Computed values

La₄IrPtSe₂ (P2/m) by r²SCAN+rVV10 → wavelength (dip in reflectance) 630 nm, reflectance (dip in reflectance) 21 %